ZrMoN2 (P-3m1) by MS2 (remark: doubtful: it includes the strain energy of another functional's geometry) -> formation enthalpy -0.89 eV per atom